crystal; space group; case; theory; result
BaRh2Zn; C2/m; -; PBEsol+DMFT; "largest long-lived d-shell local moment in the paramagnetic state 0.107 μ_B; max. d-shell μ_inst 1.099 μ_B; quasi-particle mass in units of the bare band mass 1.234"
CFeSe2Ta; P3m1; -; PBEsol+DMFT; "largest long-lived d-shell local moment in the paramagnetic state 0.209 μ_B; max. d-shell μ_inst 1.644 μ_B; quasi-particle mass in units of the bare band mass 1.203"
V3SnN; Pm-3m; -; PBEsol+DMFT; "largest long-lived d-shell local moment in the paramagnetic state 0.440 μ_B; max. d-shell μ_inst 1.930 μ_B; quasi-particle mass in units of the bare band mass 1.507"
O6PdPt2Sr; Cmmm; biaxial ε∥ = +1.5%, (100) plane; PBEsol+DMFT; "largest long-lived d-shell local moment in the paramagnetic state 0.014 μ_B; max. d-shell μ_inst 0.849 μ_B"
B2CrV; Amm2; at 10 GPa; PBEsol+DMFT; "largest long-lived d-shell local moment in the paramagnetic state 0.152 μ_B; max. d-shell μ_inst 1.839 μ_B; quasi-particle mass in units of the bare band mass 1.188"
orthorhombic B2Ru; -; biaxial ε∥ = +1%, (100) plane; PBEsol+DMFT; "largest long-lived d-shell local moment in the paramagnetic state 0.051 μ_B; max. d-shell μ_inst 1.507 μ_B; quasi-particle mass in units of the bare band mass 1.075"
LuPtRh; Imma; -; PBEsol+DMFT; "largest long-lived d-shell local moment in the paramagnetic state 0.080 μ_B; max. d-shell μ_inst 1.231 μ_B; quasi-particle mass in units of the bare band mass 1.073"
Ta5V; P4/mmm; -; PBEsol+DMFT; "largest long-lived d-shell local moment in the paramagnetic state 0.559 μ_B; max. d-shell μ_inst 1.932 μ_B; quasi-particle mass in units of the bare band mass 1.145"